DFT results

1. AgBiCr2O8 [I-4]: DFT (r2SCAN) conduction-band effective mass parallel to the ab plane 1.5 m_0, electron effective mass me* along the c direction 13 m_0